formula  symmetry  functional  result
Pd$_{2}$IrHf  #123  DFT (r2SCAN)  N_5d(E$_{F}$) of Hf in states/(eV·Hf atom) 0.25; N_5d(E$_{F}$) of Ir in states/(eV·Ir atom) 1.15; N_4d(E$_{F}$) of Pd in states/(eV·Pd atom) 0.59
Ca2Co2SiC  Immm  DFT (r2SCAN)  ⟨q$_{Bader}$⟩(Ca) 1.39 e; ⟨q$_{Bader}$⟩(Co) -0.52 e; ⟨q$_{Bader}$⟩(Si) -0.40 e; ⟨q$_{Bader}$⟩(C) -1.34 e
TaMnMg$_{2}$O$_{6}$  #11  r2SCAN+U  average manganese spin moment with its induced spin polarisation included 4 Bohr magnetons
BiSn$_{4}$In$_{15}$  #123  DFT (r2SCAN)  plasma energy 7.83 eV; Fermi-surface rms average of v$_{F}$ 11.8 ×10⁵ m/s; ρ$_{0λ}$ product 10.1 ×10⁻¹⁶ Ω m²; minimum unscreened plasma frequency 7.80 eV; maximum Drude plasma frequency 7.88 eV; product of resistivity and electron mean free path along the most favourable axis 9.85 ×10⁻¹⁶ Ω m²
Zn$_{9}$PdRh$_{2}$  #123  DFT (r2SCAN)  plasma energy 5.77 eV; Fermi-surface rms average of v$_{F}$ 7.09 ×10⁵ m/s; ρ$_{0λ}$ product 11.0 ×10⁻¹⁶ Ω m²; minimum unscreened plasma frequency 5.06 eV; maximum Drude plasma frequency 6.09 eV; product of resistivity and electron mean free path along the most favourable axis 9.92 ×10⁻¹⁶ Ω m²
C$_{26}$H$_{38}$Cl$_{2}$N$_{2}$O$_{4}$Ru$_{2}$  #2  r2SCAN+rVV10  mean atoms-in-molecules (AIM) basin volume for N 10.9 Å^3; mean atoms-in-molecules (AIM) basin volume for H 6.6 Å^3; mean atoms-in-molecules (AIM) basin volume for Ru 13.7 Å^3; mean atoms-in-molecules (AIM) basin volume for C 8.9 Å^3; mean atoms-in-molecules (AIM) basin volume for O 13.4 Å^3; mean atoms-in-molecules (AIM) basin volume for Cl 32.8 Å^3
Rh$_{2}$SrGeP  #107  DFT (r2SCAN)  3p orbital population per P atom (occupied states) 3.7; normalized first moment of the occupied P 3p projected density of states about E$_{F}$ -4.68 eV
Ga$_{3}$NiZr$_{4}$  #25  DFT (r2SCAN)  4p orbital population per Ga atom (occupied states) 2.5; normalized first moment of the occupied Ga 4p projected density of states about E$_{F}$ -2.33 eV
RuSnMnO$_{6}$  #102  r2SCAN+U  electric field gradient (EFG) V$_{zz}$ at ruthenium nuclei 15.2 ×10²¹ V/m²; asymmetry parameter of the electric field gradient at Ru 0.00; Ru quadrupolar coupling magnitude 170 MHz; max. NQR freq. (Ru) 50.9 MHz
Fr2ZnFe(CN)6  Fm-3m  DFT (r2SCAN)  electric field gradient (EFG) V$_{zz}$ at francium nuclei 0.00 ×10²¹ V/m²; electric field gradient (EFG) V$_{zz}$ at zinc nuclei 0.00 ×10²¹ V/m²; electric field gradient (EFG) V$_{zz}$ at iron nuclei 0.00 ×10²¹ V/m²; electric field gradient (EFG) V$_{zz}$ at carbon nuclei -6.14 ×10²¹ V/m²; asymmetry parameter of the electric field gradient at C 0.00; electric field gradient (EFG) V$_{zz}$ at nitrogen nuclei -5.52 ×10²¹ V/m²
Ti$_{3}$O  #163  DFT (r2SCAN)  imaginary part of the interband dielectric function at 3 eV 15; imaginary part of the interband dielectric function at 5 eV 6.8
LaAu$_{2}$S$_{4}$O$_{16}$  #12  DFT (r2SCAN)  net spin magnetic moment including spin–orbit interaction 0.98 μB per formula unit
PbBAsO$_{5}$  #144  DFT (r2SCAN)  6s orbital population per Pb atom (occupied states) 1.9; occupied Pb 6s band center relative to the valence band maximum -4.81 eV; 6p orbital population per Pb atom (occupied states) 0.8; occupied Pb 6p band center relative to the valence band maximum -3.31 eV; 2p orbital population per B atom (occupied states) 1.1; occupied B 2p band center relative to the valence band maximum -6.05 eV
La$_{6}$Ge$_{3}$S$_{14}$  #143  hybrid DFT (HSE06)  calculated E$_{gap}$ 1.93 eV
Pr$_{3}$SbO$_{7}$  #63  DFT (r2SCAN)  bulk modulus K 137 GPa
Ca$_{2}$SrAsN  #123  r2SCAN + spin-orbit coupling  valence-band split-off energy 0.13 eV; hole-band spin splitting 0.00 meV; VB spin-splitting coefficient α 0.00 eV Å; spin splitting of the conduction band 0.00 meV; spin-splitting parameter α of the conduction band 0.00 eV Å
Sr$_{2}$C$_{3}$  #43  r2SCAN shifted to the HSE06 gap  calculated absorption onset relative to the band gap 0.56 eV; direct optical absorption onset E$_{onset}$ at 10 μm⁻¹ 2.46 eV; direct-transition absorption coefficient α(589 nm) 0.00 per μm; ideal PCE at 0.5 μm absorber thickness (direct transitions only) 12.1 %
Ba5Cd2Sb4O2  C2/m  r2SCAN+rVV10  C$_{46}$ 5.7 GPa
AlFe$_{14}$Si  #123  DFT (r2SCAN)  magnetization 2.20 T; spin polarization ratio at the Fermi level -36 %
C$_{14}$H$_{7}$ClN$_{4}$O$_{5}$  #2  r2SCAN+rVV10  mean atoms-in-molecules (AIM) basin volume for C 9.5 Å^3; mean atoms-in-molecules (AIM) basin volume for H 4.7 Å^3; mean atoms-in-molecules (AIM) basin volume for O 15.4 Å^3; mean atoms-in-molecules (AIM) basin volume for N 12.4 Å^3; mean atoms-in-molecules (AIM) basin volume for Cl 29.8 Å^3
Pt$_{4}$B  #68  DFT (r2SCAN)  avg. Im ε$_{inter}$ for λ from 800 to 2500 nm 35
AuPtBa$_{3}$  #65  DFT (r2SCAN)  real part of the dielectric constant at a wavelength of 633 nm -3.7; imaginary dielectric function ε$_{2}$(633 nm) 7.1
diaboleite (Pb$_{2}$CuO$_{4}$H$_{4}$Cl$_{2}$)  -  hybrid DFT (HSE06)  calculated smallest direct band-gap energy E$_{g}$,dir 3.82 eV; calculated energy gap including spin-orbit interaction 3.79 eV
BaP$_{2}$TeO$_{8}$  #155  r2SCAN shifted to the HSE06 gap + spin-orbit coupling  static refractive index n(0) 1.92; optical permittivity ε$_{opt}$ 3.68; n at 589 nm 1.97; birefringence Δn at long wavelengths 0.049; birefringence at 589 nm 0.043; Abbe value 21